{"formula": "PdSr2H4", "sg": "I4/mmm", "xc": "r2SCAN meta-GGA", "remark": "without LO-TO splitting", "highest-frequency Γ mode without LO–TO splitting [1/cm]": 1807}
{"formula": "Au2CeSi2", "sg": "I4/mmm", "xc": "DFT (PBEsol)", "magnetic moment per atom [μB/atom]": 0.12}
{"formula": "Cu2AlBa", "sg": "R3m", "xc": "HSE06 hybrid DFT", "electronic density of states near the Fermi level (within about 0.2 eV) [states/eV per atom]": 0.547, "mean magnitude of the group velocity on the Fermi surface [10⁵ m/s]": 5.521, "C11 [GPa]": 98.96, "C12 [GPa]": 35.25, "C13 [GPa]": 13.29, "C33 [GPa]": 79.96}
{"formula": "SO2", "sg": "P1", "case": "at 2 gigapascals", "xc": "DFT-LDA", "calculated min. direct gap [eV]": 2.284}
{"formula": "AgSr2O2I", "sg": "R-3m", "xc": "DSH", "calculated min. direct gap [eV]": 4.664}
{"formula": "TiHf2N", "sg": "Immm", "xc": "r2SCAN meta-GGA", "electronic density of states near the Fermi level (within about 0.2 eV) [states/eV per atom]": 0.497, "mean magnitude of the group velocity on the Fermi surface [10⁵ m/s]": 3.751, "directionally averaged bare plasma frequency [eV]": 3.675, "mean ρ0 × λ over crystal directions [10⁻¹⁶ Ω m²]": 16.34}
{"formula": "Sr2ZnO3", "sg": "Pnma", "case": "+2% biaxial strain in the (100) plane", "xc": "r2SCAN meta-GGA", "remark": "without LO-TO splitting", "highest-frequency Γ mode without LO–TO splitting [1/cm]": 534}
{"formula": "Ru2YSiP", "sg": "I4mm", "xc": "HSE06 hybrid DFT", "volume [A^3/atom]": 15.8}